Computed values

| Crystal | Space group | Case | Functional | Calculated band gap [eV] |
|---|---|---|---|---|
| CCl3F3Ge | C2/m | +1% uniaxial strain along [100] | GW (G0W0 from r²SCAN) | 8.76 |